compound & system & theory & titanium Bader net charge at a total defect charge of +4 [e] & titanium Bader net charge at a total defect charge of +3 [e] & titanium Bader net charge at a total defect charge of +2 [e] \\
\hline
rhombohedral bismuth telluride & titanium interstitial & r²SCAN+rVV10 & 1.54 & 1.44 & 1.28 \\